Simulation summary

β-Ga₂O₃, zinc atom occupying a gallium lattice site paired with a fluorine atom occupying an oxygen lattice site, charge +1, spin 1/2, on the Ga site with 4 O at a mean 1.84 Å and the O site with 3 Ga at a mean 1.91 Å, about C1 symmetry, nucleus: Ga with 6 O at 1.92 to 2.07 Å, 2.03 Å from the atom with the most spin by r²SCAN on HSE06 geometries (remark: the sign means little, as η is near 1) => ⁶⁹Ga nuclear quadrupole coupling eQV_zz/h 10.1 MHz